| Crystal | Symmetry | Case | Functional | Remark | Result |
|---|---|---|---|---|---|
| Ba$_2$O$_5$Te | C2/c | conduction-band electrons | r2SCAN + spin-orbit coupling | - | 300 K Seebeck coefficient when doped to 1e+18 carriers per cubic centimeter -423 uV/K; 300 K Seebeck coefficient when doped to 1e+19 carriers per cubic centimeter -231 uV/K; 300 K Seebeck coefficient when doped to 1e+20 carriers per cubic centimeter -80 uV/K; 300 K Seebeck coefficient when doped to 1e+21 carriers per cubic centimeter -21 uV/K |
| Au$_2$P$_4$Sr | Fddd | - | r2SCAN + spin-orbit coupling | The undoped crystal's own electrons and holes change the coefficient by 10 μV/K or more up to 10¹⁸ per cm³ at 300 K, up to 10¹⁹ at 600 K and up to 10²⁰ at 900 K, and the second set's often at heavier doping and lower temperature too. Those values hang on the gap, and on giving electrons and holes the same relaxation time. r2SCAN usually makes a gap too narrow. HSE06 gives these bands a gap of 0.45 eV | Seebeck coefficient S$_a$ of the undoped material at 300 K 157 uV/K; Seebeck coefficient S$_a$ of the undoped material at 600 K 119 uV/K; Seebeck coefficient S$_a$ of the undoped material at 900 K 102 uV/K; intrinsic Seebeck coefficient along the b axis at 300 K 156 uV/K; intrinsic Seebeck coefficient along the b axis at 600 K 73 uV/K; intrinsic Seebeck coefficient along the b axis at 900 K 53 uV/K |